Calculated properties

We ran LDA on MgO<sub>2</sub> (space group Pa-3) and found that its B<sub>0</sub> is 153 GPa.
We ran GFN1-xTB (tight binding) on B4NP2As (space group Pmm2) and found that its B<sub>0</sub> is 184 GPa.